Compound & Symmetry & System & Theory & Result & measured \\
\hline
IrZrSi & Pnma, #62 & (101) face, slab: large & r2SCAN meta-GGA & H adsorption energy (r2SCAN) -0.95 eV & - \\
β-Ga$_{2}$Se$_{3}$ & Cc, #9 & - & r2SCAN meta-GGA & heat of formation -0.70 eV atom⁻¹ & Ga2Se3 (phase not stated): formation enthalpy -406 kJ/mol \\
PbNiY & P6$_{3}$mc, #186 & - & r2SCAN meta-GGA & modulus of elasticity in shear 36 GPa; Young's modulus E 95 GPa & - \\
AlNi$_{6}$Co & P4/mmm, #123 & - & r2SCAN meta-GGA & net spin moment 0.66 μB/atom & - \\
Sc$_{4}$As$_{3}$Se & Cmmm, #65 & - & r²SCAN+rVV10 & net spin moment 0.00 μB/atom & - \\
CdSnSbAs & Cc & - & HSE06 hybrid DFT & calculated smallest direct band-gap energy E$_{g}$,dir 0.17 eV & - \\
SnIn$_{2}$Se & I$\bar{4}$2d, #122 & - & r²SCAN+rVV10 & bulk modulus B 43 GPa & - \\
Hg7Cd8IrSe8S8 & P1 & - & r²SCAN+rVV10 & heat of formation -0.42 eV atom⁻¹ & - \\
VZrO$_{4}$ & P2/c, #13 & - & a search for hops corrected in HSE06 (with a learned potential, which alone relaxed some or all structures) & energy barrier for interstitial hydrogen migration in three dimensions with the HSE06 hybrid functional 1.117 eV & - \\
GaPt$_{15}$B$_{16}$ & Cm, #8 & dilute-limit Ga incorporation & r2SCAN meta-GGA & dopant heat of solution ΔH$_{sol}$ 0.61 eV; dopant ΔH$_{sol}$ at saturation 1.65 eV; dopant relaxation volume -0.4 Å3; binding energy E$_{bind}$ between a dopant atom and a vacancy 0.82 eV & - \\
ZnCd$_{3}$O$_{4}$ & Pmn2$_{1}$, #31 & - & r2SCAN meta-GGA & equilibrium crystal shape (ECS) flatness 1.003; surface area fraction of the dominant form on the equilibrium crystal shape 27 %; weighted surface energy of the Wulff shape 1.04 J m⁻² & - \\
Y3Ni2Al9 & Immm & (011) surface, no spin & r2SCAN meta-GGA & surface energy γ 1.44 J m⁻² & - \\